{"compound": "BaRhAl2", "space_group": "R-3m", "method": "r2SCAN", "formation energy [eV/atom]": -0.61}
{"compound": "BaLuIn2", "space_group": "#123", "method": "PET-OMAD-S (machine-learned potential)", "remark": "without LO-TO splitting", "highest-frequency Γ mode without LO–TO splitting [cm⁻¹]": 108}
{"compound": "Sr2AuP", "space_group": "#225", "method": "PBEsol", "remark": "doubtful", "average ε∞": 22.90, "isotropic average of the lattice thermal conductivity tensor at room temperature [W/mK]": 1.425, "isotopically pure lattice thermal conductivity κ_pure at room temperature, averaged over x, y and z [W/mK]": 1.427, "isotropically averaged refractive index n(λ → ∞)": 4.785}
{"compound": "SrEuCu2As2", "space_group": "P-3m1", "method": "PBEsol", "transverse elastic wave velocity in the polycrystal [km/s]": 2.614, "ΘD (elastic) [K]": 313.1}